Simulation summary

- 4H-SiC [P63mc], Sn on C's site, 4H polytype, hexagonal (h) C site, charge +2, no free-carrier scattering, 1e20 defects/cm³, averaged over directions: PBEsol (partly with r2SCAN force constants) + T-matrix and Boltzmann transport (remark: the same calculation in r2SCAN missed its lab check on dopants that give free carriers; the defect's scattering is probably a little low; rough, as its electronic state depends on the k-points; the force constants are rough; sensitive to a small gap between the defect's levels) lattice thermal conductivity κ_L at 200 K 133 W m-1 K-1, lattice thermal conductivity κ_L at 400 K 79.3 W m-1 K-1, lattice thermal conductivity κ_L at 600 K 60.6 W m-1 K-1